1. HgBiSe2S, nanosheet: HSE06@PBE calculated smallest direct gap 1.582 eV
2. LiAlNCl [R3m]: PBE+D3(BJ) calculated smallest direct gap 4.380 eV
3. indium monosulfide, nanosheet: GGA-PBE calculated smallest direct gap 1.791 eV
4. CdZnPbGeO6 [R3], on the lattice of CdZnSnGeO6: HSE06@PBE calculated smallest direct gap 2.394 eV